* (11-20) rhombohedral C2CrTaV surface (#160), 7.4 Å thick film: r2SCAN (remark: doubtful) net magnetic moment μ 0.32 μB/atom